1. 2H-ZnS (10$\bar{1}$0), 13.1 Å thick: r²SCAN calculated direct gap E$_{g}$,dir 2.795 eV [observed: bulk ZnS (2H, P63mc): band gap = 3.91 eV (2 K, gap at Gamma)]
2. MgZn$_{2}$SeTe$_{2}$ (1 0 0) [Imm2, no. 44], 8.5 Å thick: PBE0@PBE calculated direct gap E$_{g}$,dir 3.567 eV
3. diamond (C), (1 1 1) surface plane, 16.5 Å layer with hydrogen surface passivation: HSE06 calculated direct gap E$_{g}$,dir 3.202 eV [observed: bulk C (diamond, Fd-3m): smallest direct gap = 7.3 eV (Γ25'v to Γ15c)]
4. Bi2Sb4Te9 [C2/m], sheet, 2 layers: LDA calculated direct gap E$_{g}$,dir 0.459 eV
5. CsKBr$_{2}$ (11$\bar{2}$0) [R$\bar{3}$m, no. 166], 7.4 Å thick: GGA-PBE calculated direct gap E$_{g}$,dir 3.524 eV
6. TlGaPAs (11$\bar{2}$0) [R3m, no. 160], 8.3 Å thick: PBE+D3(BJ) calculated direct gap E$_{g}$,dir 0.878 eV
7. SnGe$_{4}$Si (11$\bar{2}$0) [P3m1, no. 156], 8.3 Å layer with hydrogen surface passivation: HSE06 calculated direct gap E$_{g}$,dir 1.810 eV
8. BaCa2Sb2 [P-3m1], (11-20) surface, 7.6 Å film: HSE06@PBE calculated direct gap E$_{g}$,dir 1.629 eV
9. LaYO$_{3}$ (10$\bar{1}$0) [R32, no. 155], 3.5 Å thick: HSE06@PBE calculated direct gap E$_{g}$,dir 4.805 eV
10. ZrSSe [P3m1, no. 156]: HSE06 calculated direct gap E$_{g}$,dir 2.003 eV
11. chalcopyrite LiInTe2 [I-42d], (110) surface, 9.2 Å film: HSE06 calculated direct gap E$_{g}$,dir 2.435 eV [observed: bulk LiInTe2 (chalcopyrite, I-42d): band gap = 1.46 eV]
12. WSeTe [P$\bar{3}$m1, no. 164], nanosheet, 3L: LDA calculated direct gap E$_{g}$,dir 1.317 eV
13. cuprite Cu$_{2}$O (1 1 1), 7.3 Å thick: HSEsol calculated direct gap E$_{g}$,dir 2.002 eV [observed: bulk Cu2O (Pn-3m): band gap = 2.1 eV (298 K)]
14. BaSrCl4 [P4/mmm]: r²SCAN calculated direct gap E$_{g}$,dir 5.605 eV
15. MgS$_{2}$ (11$\bar{2}$0) [R$\bar{3}$m, no. 166], 21.9 Å thick: r2SCAN+D4 calculated direct gap E$_{g}$,dir 1.510 eV
16. InGa$_{5}$P$_{6}$ (0 1 0) [Cm, no. 8], 11.7 Å thick: GGA-PBEsol calculated direct gap E$_{g}$,dir 1.593 eV